{"compound": "lead fluoroiodide", "space_group": "P4/nmm", "method": "optB86b-vdW", "crystallographic density Dx [g/cm^3]": 7.38, "decomposition energy ΔEd (compound minus competing phases) [meV per atom]": -19}
{"compound": "ThO(TeO3)", "space_group": "P21/m", "method": "r2SCANh", "atomic volume [A^3/atom]": 18.9}